DFT results

O vacancy near the amorphous Hf0.5Zr0.5O2/amorphous SiO2 interface (at a depth of 0.3 Å in amorphous Hf0.5Zr0.5O2 from interface 1, with 1 Si and 1 Zr nearest neighbors) was studied in HSE06 (remark: one site in one model; shallow levels aren't counted; a lower structure may be missing), where its preferred charge state for a Fermi level at the valence band top of amorphous Hf0.5Zr0.5O2 equals 2 e and its defect charge state with the Fermi level at the conduction band edge of amorphous Hf0.5Zr0.5O2 equals 0.00 e.